First-principles data

Q: What does r2SCAN+rVV10 give for Ag$_{2}$BiCl$_{5}$ (space group #15)?
A: The energy spacing of the two uppermost valence bands is 0.03 eV.

Q: What does r2SCAN+rVV10 give for Na$_{2}$MgThTe$_{4}$ (space group #10)?
A: The energy spacing of the two uppermost valence bands is 0.08 eV.

Q: What does DFT (r2SCAN) give for Ba$_{2}$CdF$_{6}$ (space group #71)?
A: The energy spacing of the two uppermost valence bands is 0.02 eV.

Q: What does r2SCAN+U give for Ba3Co2O8 (space group R-3m)?
A: The energy spacing of the two uppermost valence bands is 0.00 eV.

Task: estimate the r2SCAN+rVV10 result for Cs2TlIrCl6 (space group Fm-3m).
Answer: energy spacing of the two uppermost valence bands 0.00 eV

Q: What does DFT (r2SCAN) give for NaLi2PS4 (space group I-42m)?
A: The energy spacing of the two uppermost valence bands is 0.04 eV.

Task: estimate the r2SCAN+rVV10 result for MgHg$_{2}$Se$_{2}$S (space group #36).
Answer: energy spacing of the two uppermost valence bands 0.00 eV

Task: estimate the r2SCAN+rVV10 result for Hg$_{3}$Te$_{2}$Br$_{2}$ (space group #199).
Answer: energy spacing of the two uppermost valence bands 0.03 eV

Task: estimate the DFT (r2SCAN) result for PrCd$_{3}$P$_{3}$ (space group #194).
Answer: energy spacing of the two uppermost valence bands 0.00 eV

Q: What does r2SCAN+rVV10 give for SrLaAsO (space group Pmc21)?
A: The energy spacing of the two uppermost valence bands is 0.54 eV.

Task: estimate the r2SCAN+rVV10 result for RbTlAl$_{2}$Br$_{8}$ (space group #148).
Answer: energy spacing of the two uppermost valence bands 0.20 eV

Task: estimate the r2SCAN+rVV10 result for Rb$_{3}$Ag$_{3}$MgCl$_{8}$ (space group #166).
Answer: energy spacing of the two uppermost valence bands 0.00 eV